## a-Si3N4 surface bearing 4.3 NH2 groups and 4.3 NH groups per nm², reaction Mo(CO)6 → MoC6O6(NH2)* (in which the surface's Si-N bond parts, with what it took from the surface in brackets) at a full inhibitor layer of CF3COOH (bound by CF3COOH + NH2* → C2O2F3* + NH3; 3.4 per nm²), less one molecule per cell,, supercell area 1.16 nm², p_gas = 10 Pa
transition-state theory on rev-vdW-DF2//r2SCAN+rVV10 results
remark: not checked against measurements; its edge-sharing tetrahedra may be unusually reactive; one patch of a glass that a learned potential made; the slab has a lower form; with estimated vibrations
log10 of the net rate per site in s⁻¹, ignoring competing reactions (150 °C): -21.1
log10 of the net rate per site in s⁻¹, ignoring competing reactions (250 °C): -17.1
log10 of the net rate per site in s⁻¹, ignoring competing reactions (350 °C): -14.5

## amorphous HfO2 surface bearing 6.7 OH groups per nm², reaction O-H* + HfCp2Me2 → O-Hf(C5H5)Me2* + CpH (HfCp2Me2 = bis(cyclopentadienyl)dimethylhafnium) at a full inhibitor layer of butanethiol (bound by BuSH + OH* → C4H9S* + H2O; 3.3 per nm²), less one molecule per cell,, supercell area 1.19 nm², p_gas = 10 Pa
transition-state theory on optB88-vdW//r2SCAN+rVV10 results
remark: not checked against measurements; one patch of a glass that a learned potential made; with estimated vibrations
log10 of the net rate per site in s⁻¹, ignoring competing reactions (150 °C): -4.7
log10 of the net rate per site in s⁻¹, ignoring competing reactions (250 °C): -4.3
log10 of the net rate per site in s⁻¹, ignoring competing reactions (350 °C): -4.1

## bare W(110), reaction Hf(OtBu)4 → Hf(OtBu)3* + OtBu* (Hf(OtBu)4 = tetrakis(tert-butoxo)hafnium) at a full inhibitor layer of trimethoxy(propyl)silane (bound by Si(nPr)(OMe)3 → SiC5H13O2* + CH2O* + ½ H2; 2.0 per nm²), 1.48 nm² cell, gas at 10 Pa
transition-state theory on r2SCAN+rVV10 results
remark: not checked against measurements; from a constrained structure, not a true saddle; the final products' energy is unknown; the inhibitors move aside, over an unknown barrier; with estimated vibrations
log10 of the net rate per site in s⁻¹, ignoring competing reactions (150 °C): -48.3
log10 of the net rate per site in s⁻¹, ignoring competing reactions (250 °C): -40.5
log10 of the net rate per site in s⁻¹, ignoring competing reactions (350 °C): -35.2

## amorphous Al2O3 with 7.2 OH per nm², reaction O-H* + MoO2Cl2 → O-MoO2Cl* + HCl at a full inhibitor layer of hexanethiol (bound by HexSH + OH* → C6H13S* + H2O; 4.5 per nm²), less one molecule per cell,, 1.11 nm² cell, gas at 10 Pa
transition-state theory on HSE06-D3(BJ)//r2SCAN+rVV10 results
remark: not checked against measurements; from a constrained structure, not a true saddle; one patch of a glass that a learned potential made; the separated products may be too high; the slab has a lower form; with estimated vibrations
log10 of the net rate per site in s⁻¹, ignoring competing reactions (250 °C): -4.1
log10 of the net rate per site in s⁻¹, ignoring competing reactions (400 °C): -3.2
log10 of the net rate per site in s⁻¹, ignoring competing reactions (550 °C): -2.6